First-principles data

Compound  Space group  System  Functional  Result
L12 TiIr3  Pm-3m  at 2 GPa  HSE12  calculated band gap 0.0 eV
Na2BeGeSe3S  No. 1  under biaxial strain of +1.5% in the (001) plane, other dimensions fixed  r2SCAN meta-GGA  εs 10
Zr2ZnGa3  No. 166  -  HSE12s+SOC  calculated band gap 0.0 eV
Ni3PdIn8  No. 221  -  MACE-MPA-0 (machine-learned potential)  ΔHf -0.2 eV per atom